Ta₆Li₆O₁₇N [P1] by MVS → largest spin moment on one atom 0.551 μB
AlGaB₂P₄ [Cm] by PBEsol → longitudinal speed of sound in a polycrystal 8.278 km/s, transverse speed of sound in a polycrystal 4.959 km/s, elastic Debye temperature 655.7 K
ordered In₀.₇₅Al₀.₂₅As(112̄0) slab [P3m1], 6.3 Å thick layer by PBEsol → ionization potential 5.28 eV
ordered Sr₀.₂₅Ca₁.₇₅Ni [P1] by r2SCAN → density of states within about 0.4 eV of the Fermi level 0.786 states/eV per atom, energy of mixing from Ca2Ni and Sr2Ni in the C2/m structure 4.444 meV/atom
ordered In₀.₆Al₀.₄Sb(1 0 0) slab [I4̄m2], 4.5 Å thick layer by r2SCAN → electron affinity 3.70 eV
Nb₃Si₂ [P4/mbm], Re_Si center, substitution level 1/12 by r2SCAN+SOC → substitution energy 2.45 eV
Co₃Ir₃MoNb [Amm2] by SOGGA → density of states within about 0.4 eV of the Fermi level 0.865 states/eV per atom, spin polarisation near the Fermi level 1.15 %, largest spin moment on one atom 0.479 μB
ZnMg₃N [Pm3̄m] by PBEsol → volume 15.4 Å³/atom
Cs2ZnCdAs2 [P-4m2] by PBEsol → bulk modulus 20 GPa
GaIr₂LaGe(1 0 0) slab [P4/nmm], 12.6 Å thick layer by rev-vdW-DF2 → density of states within about 0.2 eV of the Fermi level 0.555 states/eV per atom
MoCs₂OF₅(1 0 0) slab [I4mm], 6.4 Å thick layer by r2SCAN → ionization potential 4.81 eV
hcp Sn [P63/mmc], (0001) surface, 10.6 Å film by HSE03+SOC → density of states within about 0.2 eV of the Fermi level 0.601 states/eV per atom
NiCoLa [P6̄m2], Ni_Co× center, supercell of 24 atoms by PBEsol → mean outward shift of the defect site's first shell of neighbours 0.019 Å, largest shift of a host atom 0.019 Å
GaAlMn₂Ge₂ [Imma] by r2SCAN → Poisson's ratio (Hill average) 0.213, longitudinal speed of sound in a polycrystal 5.343 km/s, transverse speed of sound in a polycrystal 3.227 km/s, elastic Debye temperature 430.9 K
ordered W₀.₅Mo₄.₅Ge₃ [C2] by r2SCAN → lattice constant a 11.03 Å, lattice constant b 9.837 Å, lattice constant c 4.977 Å
Al₃MnY₃Ge₂ [P6̄2m] by PBEsol → bulk modulus 94 GPa